Calculated properties

Within AM05, neutral V_Cs in beta-CsBiS2 (32-atom cell, from the pure elements) (remark: doubtful: it includes the strain energy of another functional's geometry) is found to have an energy of formation of 3.23 eV.